* SiO₂ (amorphous, OH coverage 4.1 nm⁻²), reaction O-H* + O-BH2* → (O)2BH* + H2 (later ligand exchange; following O-H* + BH3 → O-BH2* + H2; the grafted B is bonded to one O and one OH of the surface), 1.45 nm² cell: HSE06-D3(BJ)//r²SCAN+rVV10 (remark: r2SCAN+rVV10 missed its lab check on barriers; one patch of a glass that a learned potential made) activation energy Ea 1.05 eV, backward activation energy from the adsorbed product complex 1.97 eV